We ran r2SCAN meta-GGA on IrSn2 (Fm-3m) and found that its optical reflectivity R at 450 nm is 39 %, its optical reflectivity R at 550 nm is 45 %, its optical reflectivity R at 633 nm is 49 % and its optical reflectivity R at 650 nm is 51 %. When Ce2O5RaV (No. 71) is calculated with HSE06 hybrid DFT, the magnitude of the largest V magnetic moment within atomic spheres is 1.98 μB and the magnitude of the largest Ce magnetic moment within atomic spheres is 0.92 μB. When Ag6AuIn (No. 187) is calculated with r2SCAN meta-GGA, the first-neighbor distance r(Ag–Ag) is 2.90 Å, the NN Ag–Au separation is 2.93 Å and the NN Ag–In separation is 2.93 Å. When CSi7 (No. 215) is calculated with r2SCAN meta-GGA, the ε2^inter(0.5 eV) is 0.89, the ε2^inter(0.75 eV) is 1.2, the ε2^inter(1 eV) is 1.5, the ε2^inter(1.25 eV) is 1.6, the ε2^inter(1.5 eV) is 1.9 and the ε2^inter(2 eV) is 1.9. When 193Ir Mössbauer spectroscopy of Ir2La6O (No. 14) is calculated with r2SCAN meta-GGA, the Ir isomer shift relative to Ir metal is 2.77 mm/s. When RuIr5 (Cmmm) is calculated with r2SCAN meta-GGA, the lightness (L*) is 89, the CIE 1976 a* coordinate is 1, the yellowness (b*) is 0.00 and the chroma in the CIE L*a*b* colour space is 1. We ran r²SCAN shifted to the HSE06 gap on F8Na3Tc (No. 221) and found that its refractive index n (λ → ∞) is 1.61, its high-frequency dielectric constant is 2.61, its real part of the complex refractive index at 589 nm is 1.64, its constringence is 34, its direct-transition absorption onset at α = 1 × 10⁴ cm⁻¹ is 4.25 eV and its calculated absorption onset energy minus bandgap is 0.01 eV. We ran r2SCAN meta-GGA on GaMg2 (No. 62) and found that its mean Bader basin volume V_Bader of Mg is 7.8 Å^3 and its mean Bader basin volume V_Bader of Ga is 43.8 Å^3. When CsSnBO3 (P213) is calculated with r2SCAN meta-GGA, the ΔEf is -2.1 eV per atom. We ran r2SCAN meta-GGA on LaNi4Pt (No. 65) and found that its mean Bader basin volume V_Bader of La is 19.1 Å^3, its mean Bader basin volume V_Bader of Ni is 12.4 Å^3 and its mean Bader basin volume V_Bader of Pt is 20.5 Å^3. We ran r²SCAN+rVV10 on CuKSe3U (No. 63) and found that its magnetization M is 0.3 μB per atom. When CrF6Rb (No. 148) is calculated with r²SCAN+U, the ΔEf is -2.6 eV per atom.